DFT results

compound  symmetry  system  method  remark  result
C54 TiGe2  Fddd  (001) in-plane biaxial strain of +1%, no out-of-plane cell relaxation  DFT (r2SCAN)  -  mean nearest-neighbour (NN) spacing 2.623 Å; shortest Ge–neighbor distance in the first coordination shell 2.623 Å; distance from germanium to the furthest atom in its first coordination sphere 2.953 Å
Cd2SrK2S4  C2/m  at the lattice parameters of K2SrZn2S4  hybrid DFT (HSE06)  -  mean nearest-neighbour (NN) spacing 2.678 Å; mean distance between the cadmium site and the 4 closest atoms 2.553 Å
ZnCdMg6Se8  P4/mmm  at the lattice parameters of Mg6CdZnS8  DFT (r2SCAN)  -  mean nearest-neighbour (NN) spacing 2.578 Å; mean distance between the selenium site and the 6 closest atoms 2.614 Å
In2CuZr  P4/mmm  at the lattice parameters of ZrAgIn2  DFT (r2SCAN)  -  mean nearest-neighbour (NN) spacing 3.064 Å; mean distance between the copper site and the 12 closest atoms 3.087 Å
VLa2CdO6  R-3  at the lattice parameters of MgLa2VO6  hybrid DFT (HSE06)  -  mean nearest-neighbour (NN) spacing 1.983 Å; mean distance between the cadmium site and the 6 closest atoms 2.147 Å
IrSrCsH6  F-43m  at the lattice parameters of CsBaIrH6  DFT (r2SCAN)  -  mean nearest-neighbour (NN) spacing 1.972 Å; mean distance between the strontium site and the 12 closest atoms 2.991 Å
Sr4SiGeO8  F222  +2.25% shear strain between [100] and [001]  hybrid DFT (HSE06)  -  mean nearest-neighbour (NN) spacing 1.924 Å; shortest O–neighbor distance in the first coordination shell 1.647 Å; distance from oxygen to the furthest atom in its first coordination sphere 1.759 Å
SiGe9  I-4m2  +1.6% uniaxial deformation along [110], cell otherwise fixed  hybrid DFT (HSE06)  -  mean nearest-neighbour (NN) spacing 2.459 Å; shortest Ge–neighbor distance in the first coordination shell 2.435 Å; distance from germanium to the furthest atom in its first coordination sphere 2.472 Å
CaSrBa3O5  Cm  -  DFT (r2SCAN)  doubtful: two programs disagree under PBEsol  mean nearest-neighbour (NN) spacing 2.527 Å
Zn2InNi2Ca  P-3m1  at the lattice parameters of CaNi2AgZn2  DFT (r2SCAN)  -  mean nearest-neighbour (NN) spacing 2.579 Å; mean distance between the indium site and the 12 closest atoms 2.742 Å
Ca2GeO4  Fddd  at the lattice parameters of Sr2GeO4  DFT (r2SCAN)  -  mean nearest-neighbour (NN) spacing 1.987 Å; mean distance between the calcium site and the 6 closest atoms 2.522 Å
AuSr2As  Fm-3m  at the lattice parameters of Ca2AuAs  DFT (r2SCAN)  -  mean nearest-neighbour (NN) spacing 3.131 Å; mean distance between the strontium site and the 8 closest atoms 3.131 Å
rock-salt TaC  Fm-3m  +0.75% shear strain between [001] and [110]  DFT (r2SCAN)  -  mean nearest-neighbour (NN) spacing 2.231 Å; shortest C–neighbor distance in the first coordination shell 2.231 Å; distance from carbon to the furthest atom in its first coordination sphere 2.231 Å
KCsSe  F-43m  at the lattice parameters of CsKS  hybrid DFT (HSE06)  -  mean nearest-neighbour (NN) spacing 3.399 Å; mean distance between the selenium site and the 8 closest atoms 3.399 Å
SnZrSe2Te2  P3m1  at the lattice parameters of ZrTiSe2Te2  r2SCAN+rVV10  -  mean nearest-neighbour (NN) spacing 2.748 Å; mean distance between the tin site and the 6 closest atoms 2.787 Å
NbRu3  P63/mmc  on the lattice of VRu3  DFT (r2SCAN)  -  mean nearest-neighbour (NN) spacing 2.625 Å; mean distance between the niobium site and the 12 closest atoms 2.671 Å